DFT results

The (100) surface of V2RhGa in I4/mmm (10.3 Å film) was studied in HSEsol, where its calculated band gap equals 0.00 eV. CoNi2Cu2 in P-3m1 was studied in r2SCAN+rVV10, where its calculated band gap equals 0.00 eV. The (10$\bar{1}$0) surface plane of ZnPt$_2$Sc in P6$_3$/mmc (11.1-Å-thick slab) was studied in DFT (PBEsol), where its calculated band gap equals 0.00 eV. Within DFT (PBEsol), the (110) surface of tetragonal CeC2 in I4/mmm (10.5 Å film) is found to have a calculated band gap of 0.00 eV. Experimentally, bulk CeC2 (CaC2 type, I4/mmm) has a band gap of 0 eV (metallic, no gap).